RbLiPtCl6 in P312, No. 149 by r2SCAN+rVV10 → mean electron effective mass 8.20 m_e